Compound, Theory, Preferred charge state when the Fermi level lies at the middle of the band gap [e], Highest accessible stable charge state q [e], Minimum stable defect charge q_min [e]
"MoS2 (2H, freestanding monolayer, 2% biaxial compression) with Ti in place of one Mo atom", dielectric-dependent range-separated hybrid r²SCAN, -1, 1, -2